Computed values

compound & symmetry & case & method & remark & result \\
\hline
monoclinic cobalt monogermanide & - & C_i defect & r2SCAN meta-GGA & - & E_b of one added C atom -2.15 eV; volume occupied by a single inserted C atom 10.8 Å^3; total magnetic moment of the cell with one extra C atom relative to the pristine cell 0.00 μ_B \\
Ca2ZnGa3 & #8 & C_i defect & r2SCAN meta-GGA & - & E_b of one added C atom -2.02 eV; volume occupied by a single inserted C atom 8.6 Å^3; total magnetic moment of the cell with one extra C atom relative to the pristine cell 0.00 μ_B \\
La2MgNbO6 & #14 & C_i defect & r2SCAN meta-GGA & - & E_b of one added C atom -3.12 eV; volume occupied by a single inserted C atom 9.2 Å^3; total magnetic moment of the cell with one extra C atom relative to the pristine cell -2 μ_B \\
MnCo7 & #225 & C_i defect & r2SCAN meta-GGA & - & E_b of one added C atom -1.05 eV; volume occupied by a single inserted C atom 5.9 Å^3; total magnetic moment of the cell with one extra C atom relative to the pristine cell -1.79 μ_B \\
rock-salt indium monoarsenide & - & C_i defect & r2SCAN meta-GGA & - & E_b of one added C atom -2.47 eV; volume occupied by a single inserted C atom 20.2 Å^3; total magnetic moment of the cell with one extra C atom relative to the pristine cell 0.00 μ_B \\
Zr2Pd9Hg & #123 & C_i defect & r2SCAN meta-GGA & - & E_b of one added C atom -1.74 eV; volume occupied by a single inserted C atom 7.7 Å^3; total magnetic moment of the cell with one extra C atom relative to the pristine cell 0.00 μ_B \\
HfZr2N4 & #63 & C_i defect & r2SCAN meta-GGA & may include the filling of a band & E_b of one added C atom -2.23 eV \\
HgSn3SbP & P21/m & interstitial C & r2SCAN+rVV10 & - & E_b of one added C atom -2.24 eV; volume occupied by a single inserted C atom -7.1 Å^3; total magnetic moment of the cell with one extra C atom relative to the pristine cell 0.00 μ_B \\
orthorhombic molybdenum hemicarbide & - & C_i defect & r2SCAN meta-GGA & - & E_b of one added C atom -1.16 eV; volume occupied by a single inserted C atom 5.2 Å^3; total magnetic moment of the cell with one extra C atom relative to the pristine cell 0.00 μ_B \\
Mn2FeGe3 & Cmmm & interstitial C & r2SCAN meta-GGA & with the framework broken & E_b of one added C atom -3.14 eV \\
Y3As2Te & #164 & C_i defect & r2SCAN+rVV10 & sensitive to the k-mesh & E_b of one added C atom -2.62 eV \\
Ni5Ge2 & #185 & C_i defect & r2SCAN meta-GGA & - & E_b of one added C atom -1.72 eV; volume occupied by a single inserted C atom 8.4 Å^3; total magnetic moment of the cell with one extra C atom relative to the pristine cell 0.00 μ_B \\
CaPt4Si2 & #136 & C_i defect & r2SCAN meta-GGA & - & E_b of one added C atom -3.09 eV; volume occupied by a single inserted C atom 11.9 Å^3; total magnetic moment of the cell with one extra C atom relative to the pristine cell 0.00 μ_B \\
Co4Ni15Ge & P4/mmm & interstitial C & r2SCAN meta-GGA & - & E_b of one added C atom -1.03 eV; volume occupied by a single inserted C atom 6.2 Å^3; total magnetic moment of the cell with one extra C atom relative to the pristine cell -2.36 μ_B \\
MnFe3Si4 & #146 & C_i defect & r2SCAN meta-GGA & - & E_b of one added C atom -2.87 eV; volume occupied by a single inserted C atom 5.6 Å^3; total magnetic moment of the cell with one extra C atom relative to the pristine cell -4.66 μ_B \\
L12 scandium trialuminide & - & C_i defect & r2SCAN meta-GGA & - & E_b of one added C atom -1.13 eV; volume occupied by a single inserted C atom 8.0 Å^3; total magnetic moment of the cell with one extra C atom relative to the pristine cell 0.00 μ_B \\